a-SiO<sub>2</sub> (4.1 OH/nm²), reaction O-H* + Ru(EtCp)2 → O-Ru(EtCp)* + EtCpH (Ru(EtCp)2 = bis(ethylcyclopentadienyl)ruthenium) at a full inhibitor layer of (dimethylamino)trimethylsilane (bound by SiMe3(NMe2) + H* → SiC3H9* + C2H7N; 2.8 per nm²), lateral cell area: 1.45 nm² by r2SCAN+rVV10 (remark: not checked against measurements; a higher saddle may lie on the way; an unconfirmed saddle; one patch of a glass that a learned potential made; the slab has a lower form) -> saddle-point energy relative to the isolated reactants 3.48 eV, activation energy E<sub>a</sub> referenced to the adsorbed state 4.13 eV